First-principles data

r2SCAN+U run on Na2V3O7 (space group P-3) finished: me* = 11.00 m_e
r2SCAN+rVV10 run on FrCuBr2 (space group P42/m) finished: me* = 0.43 m_e
r2SCAN run on LiCoSe2 (space group P-3m1) finished: me* = 0.77 m_e
r2SCAN+rVV10 run on Y₂ScIn₃Se₆ (space group C2/m) finished: me* = 0.94 m_e
r2SCAN run on CsNaZnH4 (space group P21/m) finished: me* = 0.74 m_e
r2SCAN+U run on Co₂F₅ (space group P1̄) finished: me* = 14.00 m_e
r2SCAN+rVV10 run on CsH2SI (space group Pmma) finished: me* = 0.52 m_e
r2SCAN+rVV10 run on Rb2CdGeTe4 (space group I-42m) finished: me* = 0.36 m_e